DFT results

1. Hg2MnO6Ti (space group P4/mmm): GGA-PBE ΔH_f -1.29 eV/atom
2. titanium(III) nitride, ε = +1.5% along [111], all other strain components zero: GGA-PBE D(E) averaged from about 0.2 eV below to about 0.2 eV above E_F 0.435 states/eV per atom, average v_F 6.854 10⁵ m/s, E(ε) − E(0) 3.087 meV/atom, uniaxial normal stress (compression negative) 7.085 GPa
3. Au3Pd3Sn2 (space group Pmm2): GGA-PBEsol D(E) averaged from about 0.2 eV below to about 0.2 eV above E_F 0.399 states/eV per atom
4. WMoO6 (space group P21/m), -0.8% uniaxial strain along [010]: rev-vdW-DF2 d_max from W to its first coordination shell 2.043 angstrom, strain averaged over the two transverse directions 0.431 %